Computed values

Within r²SCAN+rVV10, the reaction O-H* + RuO4 → O-RuO3(OH)* on SiOCH, modeled as methylated amorphous SiO2 with 2.8 Si-CH3 and 1.4 OH per nm² (surface cell area 1.45 nm²) (remark: this method missed its lab check on barriers; one patch of a glass that a learned potential made; the slab may have a lower form) is found to have a ΔETS (vs. separated reactants) of 0.74 eV. SiClOCH(CH2N(CH3)2)(CH3)* → dmap* + SiCl* on Ni-terminated δ-Ni2Si(100) (b < a < c) (dmap: 1-dimethylamino-2-propoxide) was studied in rev-vdW-DF2 (remark: the barrier may be far too high, as the path may not begin at the reactant's lowest pose), where its dTS(O-Si), breaking bond equals 2.62 Å, its magnitude of the imaginary frequency at the transition state in the rigid-slab approximation equals 50 cm⁻¹, its net Bader charge of the adsorbate at the transition state equals -0.39 e and its ΔE_ZPE‡ for the forward reaction equals -0.01 eV. An O atom (bonded to 3 In at 2.08 to 2.11 Å) in amorphous In-Zn oxide (In:Zn = 5:1) (defect-free, quenched sample 2) was studied in r2SCAN meta-GGA (remark: such values missed their lab check; a learned potential made the glass), where its C_Q(¹⁷O) equals 4.61 MHz and its EFG asymmetry parameter η equals 0.62. In2NiCa (Cmcm) (r2SCAN-relaxed structure, a < c < b) was studied in HSE06 hybrid DFT, where its Sharvin conductance per unit area through the (001) plane equals 0.585 ×10¹⁵ S/m², its Sharvin conductance per unit area through the (100) plane equals 0.510 ×10¹⁵ S/m², its Sharvin conductance per unit area through the (010) plane equals 0.386 ×10¹⁵ S/m², its Sharvin conductance per unit area through the (110) plane equals 0.503 ×10¹⁵ S/m², its Sharvin conductance per unit area through the (101) plane equals 0.529 ×10¹⁵ S/m² and its Sharvin conductance per unit area through the (011) plane equals 0.547 ×10¹⁵ S/m². Within r2SCAN meta-GGA, Si (Fd-3m) (relaxed [111] tensile loading at a fixed hydrostatic pressure of 4 GPa, with the pressurized crystal as the stress and strain reference) is found to have a length of the most stretched Si–Si bond at 12.5% tensile strain of 2.546 Å, a length of the most stretched Si–Si bond at 15% tensile strain of 2.602 Å, a length of the most stretched Si–Si bond at 17.5% tensile strain of 2.668 Å, a length of the most stretched Si–Si bond at 20% tensile strain of 2.745 Å, a length of the most stretched Si–Si bond at 22.5% tensile strain of 2.823 Å and a length of the most stretched Si–Si bond at 25% tensile strain of 2.898 Å. Within r²SCAN+rVV10, HfO2 + 6.25 at.% Al (cation basis), orthorhombic Pbca, antipolar, with 1.56% of O sites empty to balance the dopant charge (+2% biaxial strain relative to the polar phase's (001) plane, lowest-energy orientation for this phase, one Hf30Al2O63 SQS cell) is found to have a volume per cation site of 33.27 Å3 and a mean in-plane stress (tensile positive) of 8.1 GPa. ZrO2:Ga (6.25 cat%) in the monoclinic P21/c phase with compensating V_O on 1.56% of sites (+3% biaxial strain relative to the polar phase's (001) plane, lowest-energy orientation for this phase, one Zr30Ga2O63 SQS cell) was studied in r²SCAN+rVV10, where its average dynamical charge of Ga, Born (transverse) equals 3.47 e, its average dynamical charge of Zr, Born (transverse) equals 5.24 e and its average dynamical charge of O, Born (transverse) equals -2.61 e. An Al_Zr center in ordered Hf0.5Zr0.5O2 (Cmmm) was studied in r²SCAN with HSE06 band edges + a polaron self-interaction correction (remark: such peaks were too low in GaN; this method missed its lab check on levels), where its luminescence band maximum for radiative capture of an electron by the defect with charge 0 equals 2.93 eV. Within HSE06 on r²SCAN geometries, an In atom (neighbours O at 2.12, 2.13, 2.27 and 2.28 Å; nearest metal Ga at 3.02 Å; 3.41 Å from the defect) with the most spin in its sphere at an O vacancy holding one H (charge 0; as H on metal; the missing O was bonded to 2 In and 1 Ga; nearest metals Ga at 1.7 Å, In at 2.7 Å, Zn at 3.3 Å, Ga at 3.3 Å and In at 3.4 Å) in low-density amorphous InGaZnO4 (4.75 g/cm³) (remark: a learned potential made the glass) is found to have a s-orbital spin population in the atom's PAW sphere of 0.254 electrons, a p component of the local spin magnetization in the PAW sphere of 0.099 electrons and a d-projected spin population within the atomic PAW sphere of 0.001 electrons. Within rev-vdW-DF2, the band of the O-H stretch of hydrogen-bonded OH bonded to two Al (the highest in wavenumber of 3 such; one mode per cell) at the reacting site after the step O-H* + MoF6 → O-MoF5* + HF on hydroxylated α-Al2O3(0001) slab bearing 15.3 bridging OH per square nanometer of surface (1.4 nm² surface cell) (remark: the product may have lower forms) is found to have an average length of the stretching bonds of 0.969 Å. Within RPBE, regular zinc-oxygen bond near the interface of amorphous SiO2 on amorphous InGaZnO4 (0.6 Å into the amorphous SiO2 from interface 1, total charge 0, reaction: Zn-O + HF → Zn-F + H-O) (remark: one path at one site in one model; not checked against measurements) is found to have a relative energy of the initial state (zero: separated neutral site and HF gas molecule) of 0.11 eV and a ΔEFS vs. neutral site + HF(g) of 1.70 eV. the reaction CN* → C* + N* on Si-terminated C49-TiSi2(021) (axes a < c < b) was studied in rev-vdW-DF2 (remark: this method missed its lab check), where its reaction barrier measured from the adsorbed reactant equals 0.69 eV. tungsten atom replacing aluminum at the Σ3 [1-10](112) symmetric tilt grain boundary in RhAl of CsCl type (Al substitutional site, 1.3 Å off the boundary plane, 1 solute/0.87 nm²) was studied in r2SCAN meta-GGA (remark: not checked against measurements), where its bulk-to-segregation-site energy difference for the solute, substitutional in bulk RhAl as reference (negative = exothermic segregation) equals -0.78 eV. Within harmonic transition-state theory on RPBE//rev-vdW-DF2, the reaction Ta(CH3O)* → Ta* + CH3O* on N-terminated ε-TaN(10-11) is found to have a base-10 logarithm of the forward reaction rate constant in s⁻¹ at 200 °C of -3.1, a base-10 logarithm of the forward reaction rate constant in s⁻¹ at 300 °C of -0.5, a base-10 logarithm of the forward reaction rate constant in s⁻¹ at 400 °C of 1.3 and a log10 of the backward rate constant in site⁻¹ s⁻¹ at 300 °C and unit coverages of 9.4. Within scalar-relativistic ωB97M-V, the isolated neutral Zn–Tl diatomic system (lowest-energy state found, with respect to the isolated atoms) (remark: not checked against measurements) is found to have an interaction energy at a separation of 0.35 Å of 8463.5 eV, an interaction energy at a separation of 0.4 Å of 5806.2 eV, an interaction energy at a separation of 0.45 Å of 4108.6 eV, an interaction energy at a separation of 0.5 Å of 2950.8 eV, an interaction energy at a separation of 0.6 Å of 1554.7 eV and an interaction energy at a separation of 0.7 Å of 870.7 eV. Within DFT (PBEsol), wurtzite AlN with Mg on 4.17% of the cation sites and Zr on 4.17% of the cation sites (stress-free, one quasi-random Al44Mg2Zr2N48 cell) is found to have a clamped static relative permittivity perpendicular to the c axis of 8.65 and a static relative permittivity εr along c at constant strain of 10.67.